Calculated properties

| Formula | Symmetry | Case | Method | Work function [eV] |
|---|---|---|---|---|
| tetragonal Rh2ZnTe | I4/mmm, tetragonal | (001) face | r2SCAN meta-GGA | 4.35 |
| tetragonal FeGa5 | I4/mcm, tetragonal | (001) face | r2SCAN meta-GGA | 4.36 |
| orthorhombic Ta4Mo3Os | Pmmm, orthorhombic | (111) face | r2SCAN meta-GGA | 4.38 |
| trigonal Ti3Hg4B4 | P-3m1, trigonal | (0001) face | r2SCAN+rVV10 | 4.60 |
| hexagonal Zr3Ta2Ga3C | P63/mcm, hexagonal | (11-22) face | DFT (PBEsol) | 3.85 |
| triclinic YCu4O8 | P-1, triclinic | (001) face | r2SCAN meta-GGA | 6.78 |
| orthorhombic ScZr2Ge3 | Cmcm, orthorhombic | (010) face | r2SCAN meta-GGA | 4.48 |
| orthorhombic Li2CuAl | Pmmm, orthorhombic | (111) face | DFT (PBEsol) | 3.02 |
| Pr2PdSn6 | Cmmm | (130) surface | r2SCAN meta-GGA | 4.24 |
| monoclinic La3Nb8O24 | C2/m, monoclinic | (42-1) face | r2SCAN meta-GGA | 4.58 |
| rhombohedral Pt2CuAg | R-3m, rhombohedral | (10-14) face | r2SCAN+rVV10 | 5.19 |
| orthorhombic Ni5Al6 | Immm, orthorhombic | (123) face, spin-paired calculation | r2SCAN meta-GGA | 4.77 |